First-principles data

Formula & Space group & Method & Result \\
\hline
Y$_{2}$PdPt$_{3}$Al$_{4}$ & #115 & r2SCAN & E$_{f}$ -1.15 eV atom⁻¹ \\
La3Ir8Sn & R3m & r2SCAN & minimum Ir–Ir interatomic distance 2.66 angstrom; minimum Ir–Sn interatomic distance 2.98 angstrom; minimum La–Ir interatomic distance 3.10 angstrom \\
Y$_{2}$Zn$_{2}$Ge$_{3}$ & #63 & r2SCAN & intensity reflection coefficient at 450 nm 53 %; intensity reflection coefficient at 550 nm 50 %; intensity reflection coefficient at 633 nm 50 %; intensity reflection coefficient at 650 nm 50 % \\
SiBrCl & #9 & r²SCAN+rVV10 & m$_{e}$* 0.47 m₀ \\